formula  space group  case  method  energy of formation [eV per atom]  experimental value
Cu<sub>18</sub>Au<sub>6</sub>InTe (copper gold indium telluride)  Amm2  -  r2SCAN  -0.03  -
LaInSb (lanthanum indium antimonide)  P4/nmm  spin polarization neglected  r²SCAN+rVV10  -0.97  -
Cs<sub>2</sub>F (cesium fluoride)  P6<sub>3</sub>/mmc  -  r²SCAN+rVV10  -1.80  -
Na<sub>2</sub>CuAl<sub>4</sub>Si<sub>2</sub> (sodium copper aluminum silicide)  I4/mmm  -  r2SCAN  -0.17  -
Sc-Ir-Cu compound Sc<sub>2</sub>IrCu  Fm-3m  -  r2SCAN  -0.74  -
ZnSiAs2  P-4m2  -  r2SCAN  -0.23  ZnSiAs2 (I-42d): formation enthalpy = -92.9 kJ/mol
CsSbTe<sub>2</sub>  R3m  -  r²SCAN+rVV10  -0.62  -
Co  Fm-3m  -  r2SCAN  0.00  formation enthalpy = 0.11 kcal/mol (β, fcc, 298 K, relative to α hexagonal Co)
Cs3Sc8Zr4O8N8  P321  -  r2SCAN  -2.58  -
NiSiP  P2<sub>1</sub>3  -  r2SCAN  -0.13  -
CaMgTiO<sub>4</sub> (calcium magnesium titanium oxide)  Pnma  -  r2SCAN  -3.24  -
LiCoP (lithium cobalt phosphide)  Pnma  -  r2SCAN  -0.67  -